First-principles data

## α-Al2O3 in R-3c, vanadium (V, which isn't a vacancy) on Al's site, charge +1, spin 1/2, about C1 symmetry, nucleus: O with 3 Al at 1.87 to 2.01 Å and 1 V at 1.88 Å, 1.88 Å from the atom with the most spin
HSE results
¹⁷O Fermi contact term: 2.31 MHz
anisotropic ¹⁷O hyperfine coupling constant b (A∥ = a + 2b): -6.03 MHz
C_Q(¹⁷O): -1.93 MHz
nuclear quadrupole coupling asymmetry η: 0.79
Voronoi atomic spin population ρ: 0.020 electrons
p contribution to the site's PAW-sphere spin magnetisation: 0.005 electrons

## baddeleyite-type HfO2, defect pair of Mg replacing Hf and S replacing O, charge +1, spin 1/2, on the O site with 3 Hf at a mean 2.08 Å, about C1 symmetry, nucleus: O with 3 Hf at 2.06 to 2.16 Å, 2.57 Å from the atom with the most spin
DD-PBE0 on HSE06 geometries results
remark: this charge is never the stable one
¹⁷O Fermi contact term: -26.5 MHz
anisotropic ¹⁷O hyperfine coupling constant b (A∥ = a + 2b): -14.5 MHz
C_Q(¹⁷O): 1.21 MHz
Voronoi atomic spin population ρ: 0.089 electrons

## ordered Hf0.5Zr0.5O2 in Pc, defect pair of Y replacing Zr and a H interstitial defect, polar orthorhombic phase, Hf and Zr in alternate (001) planes, charge +1, spin 1/2, about C1 symmetry, nucleus: O with 2 Hf at 2.08 to 2.13 Å, 1 Zr at 2.21 Å and 1 Y at 3.02 Å, 2.72 Å from the atom with the most spin
r2SCAN on HSE06 geometries results
remark: a lower, rearranged state exists; in a test radical the isotropic part was over 25% off the all-electron value
¹⁷O Fermi contact term: -11.1 MHz
anisotropic ¹⁷O hyperfine coupling constant b (A∥ = a + 2b): -10.7 MHz

## tetragonal GeO2, oxygen divacancy, charge +1, spin 1/2, about C2h symmetry, nucleus: O with 3 Ge at 1.86 to 1.97 Å, 1.97 Å from the atom with the most spin, mean of 4 alike
HSE results
¹⁷O Fermi contact term: -51.8 MHz
anisotropic ¹⁷O hyperfine coupling constant b (A∥ = a + 2b): -7.18 MHz
C_Q(¹⁷O): 7.34 MHz
nuclear quadrupole coupling asymmetry η: 0.09
Voronoi atomic spin population ρ: 0.045 electrons
atomic s spin population ρ_s (PAW sphere): 0.006 electrons

## monoclinic ZrO2, defect pair of Nb replacing Zr and Si replacing Zr, charge -1, spin 1, about C1 symmetry, nucleus: O with 2 Zr at 2.04 to 2.12 Å and 1 Nb at 2.18 Å, 2.18 Å from the atom with the most spin
HSE results
¹⁷O Fermi contact term: 1.05 MHz
anisotropic ¹⁷O hyperfine coupling constant b (A∥ = a + 2b): 1.77 MHz
C_Q(¹⁷O): 1.21 MHz
nuclear quadrupole coupling asymmetry η: 0.89
Voronoi atomic spin population ρ: 0.050 electrons
p contribution to the site's PAW-sphere spin magnetisation: 0.008 electrons

## wurtzite ZnO in P63mc, Ni on Zn's site, charge 0, spin 1, about Cs symmetry, nucleus: O with 1 Ni at 1.97 Å and 3 Zn at 1.97 to 1.98 Å, 1.97 Å from the atom with the most spin, mean of 2 alike
r2SCAN on HSE06 geometries results
remark: in a test radical the isotropic part was over 25% off the all-electron value
¹⁷O Fermi contact term: -17.9 MHz
anisotropic ¹⁷O hyperfine coupling constant b (A∥ = a + 2b): -5.49 MHz

## β-Ga2O3 in C2/m, Fe on Ga's site next to Sn on Ga's site, charge +1, spin 5/2, on the Ga site with 6 O at a mean 2.00 Å and the Ga site with 6 O at a mean 2.00 Å, about C1 symmetry, nucleus: O with 2 Ga at 1.84 to 1.94 Å and 1 Fe at 1.96 Å, 1.96 Å from the atom with the most spin
DD-PBE0 on HSE06 geometries results
¹⁷O Fermi contact term: -13.1 MHz
anisotropic ¹⁷O hyperfine coupling constant b (A∥ = a + 2b): -2.54 MHz
C_Q(¹⁷O): 4.50 MHz
Voronoi atomic spin population ρ: 0.135 electrons

## cubic MgO in Fm-3m, defect pair of F replacing O and N replacing O, charge +1, spin 1/2, about C2 symmetry, nucleus: O with 6 Mg at 2.08 to 2.14 Å, 2.96 Å from the atom with the most spin, mean of 2 alike
DD-PBE0 on HSE06 geometries results
¹⁷O Fermi contact term: -0.83 MHz
anisotropic ¹⁷O hyperfine coupling constant b (A∥ = a + 2b): -1.49 MHz
C_Q(¹⁷O): 0.38 MHz
Voronoi atomic spin population ρ: 0.006 electrons